r²SCAN + one-dimensional multiphonon theory with HSE06 coupling gives O on N's site in β-Si3N4 in P63/m (on the N site with 3 Si neighbours at a mean 1.73 Å, net spin 0 μB at charge +1 and 1 μB at charge 0) (remark: one charge is never the lowest (negative U); one vibration describes it poorly; from an extrapolated curve; other routes probably dominate; such values missed their lab check badly, and real capture can be far faster) an electron-capture cross section of the +1 charge state at room temperature, direct multiphonon process of 4.6e-20 cm². DD-r²SCAN + one-dimensional multiphonon theory with HSE06 coupling predicts that an As_O center in monoclinic HfO2 in P2_1/c, #14 (oxygen site having 3 hafnium neighbours, mean distance 2.08 Å, excess of spin-up over spin-down worth 0 μB at charge +1 and 1 μB at charge 0) (remark: it has rearranged away from the named sites; a lower electronic state was found; one charge is never the lowest (negative U); from an extrapolated curve; near or past the s-wave limit, so it only shows fast capture; depends on where the coupling is taken; such values missed their lab check badly, and real capture can be far faster) has an electron-capture cross section of the +1 charge state at room temperature, direct multiphonon process of 4.8e-15 cm².